Simulation summary

Q: What does DFT-r2SCAN give for Pt5Al6 [Immm]?
A: The reflectance at 589 nm is 55.24 %, the refractive index at 589 nm is 2.283, the extinction coefficient at 589 nm is 3.103 and the extinction coefficient at 193 nm is 1.663.